Computed values

ScInN2 (space group P4/mmm) / r²SCAN / shear modulus (Hill average): 126.5 GPa / Young's modulus (Hill average): 313.1 GPa / energy of mixing from ScN and InN in the Fm-3m structure: 62.60 meV/atom / Poisson's ratio (Hill average): 0.237 / longitudinal speed of sound in a polycrystal: 7.531 km/s / transverse speed of sound in a polycrystal: 4.422 km/s
InAlO3 (space group R3c) / GGA-PBE / shear modulus (Hill average): 94.38 GPa / Young's modulus (Hill average): 238.4 GPa / elastic constant C11: 351.5 GPa / elastic constant C12: 142.8 GPa / elastic constant C13: 81.35 GPa / elastic constant C33: 239.5 GPa